Task: estimate the r²SCAN-D4/SMD//B3LYP-D4 result for the Si-N cleavage reaction in the SiN_x wet etch by aqueous H₃PO₄ (model cluster Si(OH)₃-N(SiH₃)₂) (3 additional explicit H₂O, etchant at 1 mol L⁻¹, associative reaction path) (remark: this method missed its lab check; the change with temperature is unreliable; ωB97M-V's Si-N barriers are far below those from measured etch rates).
Answer: decadic logarithm of the Eyring–Polanyi rate per bond in s⁻¹ at 80 °C with etchant at 1 mol dm⁻³ 0.8 and decadic logarithm of the Eyring–Polanyi rate per bond in s⁻¹ at 160 °C with etchant at 1 mol dm⁻³ 0.8

Q: What does r²SCAN-D4/SMD//B3LYP-D4 give for the hydrolysis in liquid water of the Si–O linkage of a Si(CH₃)₂(OH)-OSi(OH)₃ cluster representing a low-dielectric-constant organosilicate (associative route in pure H₂O, 3 explicit waters in addition to the reactants) (remark: this method missed its lab check; the change with temperature is unreliable)?
A: The lg(k/s⁻¹) per bond from Eyring theory in pure H2O at 80 °C is -6.2 and the lg(k/s⁻¹) per bond from Eyring theory in pure H2O at 160 °C is -4.5.

Task: estimate the PBE0-D3(BJ)/SMD//B3LYP-D4 result for the aqueous cleavage of the Si-N bond of Si(OPO(OH)2)(OH)2-NHSiH3 (a cluster model of nitride in phosphoric acid) by water (helped by H3PO4) (3 additional explicit H₂O, etchant at 1 mol L⁻¹, associative reaction path) (remark: this method missed its lab check; the change with temperature is unreliable; ωB97M-V's Si-N barriers are far below those from measured etch rates).
Answer: decadic logarithm of the Eyring–Polanyi rate per bond in s⁻¹ at 80 °C with etchant at 1 mol dm⁻³ 8.8 and decadic logarithm of the Eyring–Polanyi rate per bond in s⁻¹ at 160 °C with etchant at 1 mol dm⁻³ 8.0

Q: What does PBE0-D3(BJ)/SMD//B3LYP-D4 give for NH₃-assisted hydrolysis of the Si–O bond in the SiO₂ cluster model Si(OSiH₃)₂(OH)-OSiH₃ in aqueous solution (3 additional explicit H₂O, etchant at 1 mol L⁻¹, associative reaction path) (remark: this method missed its lab check; the change with temperature is unreliable)?
A: The decadic logarithm of the Eyring–Polanyi rate per bond in s⁻¹ at 80 °C with etchant at 1 mol dm⁻³ is 2.6.